Simulation summary

tetragonal Sr2NbTiO6 (P4/mmm) by PW91 -> formation enthalpy -3.20 eV/atom